Simulation summary

Within HSE, Ca2MnBiO6 (space group C2/m) (-2.4% uniaxial strain along [010]) is found to have a theoretical band gap of 0.00 eV.